Simulation summary

an extra Rh atom in amorphous GeSe, charge +3, mean over cells' lowest sites by DFT (r2SCAN) (remark: a learned potential made the glass) → Bader charge of Rh -0.14 e, net spin moment 0.0 μB
nickel silicide NiSi (space group Pnma), rhodium diffusing by the vacancy mechanism, solute Rh substituted for Si plus an Si vacancy as the starting pair, whose minimum-energy configuration has Rh on the Ni site, b < a < c by DFT (r2SCAN) → Bader charge of Rh (in the lowest state) -1.18 e, magnetic moment of Rh (in the lowest state) 0.02 μB, relaxation volume (in the lowest state) -2.9 Å³, shortest Rh-Si distance (in the lowest state) 2.30 Å, shortest Rh-Ni distance (in the lowest state) 2.69 Å
intermetallic TiAl$_{3}$ (space group I4/mmm), $\mathrm{Rh_{Al}}$ defect, most favorable crystallographically distinct site by DFT (r2SCAN) → Bader charge of Rh -2.66 e, magnetic moment of Rh 0 μB, relaxation volume -2.0 Å³, shortest Rh-Al distance 2.66 Å, shortest Rh-Ti distance 2.85 Å
Rh_i in amorphous Y$_{2}$Si$_{2}$O$_{7}$, +1 charge state, average over supercells by DFT (r2SCAN) (remark: a learned potential made the glass) → Bader charge of Rh (at the start of migration) 0.52 e, net spin moment (at the start of migration) 0.0 μB, distance from Rh to its nearest atom (at the start of migration) 2.04 Å, strain energy of the glass (at the start of migration) 2.10 eV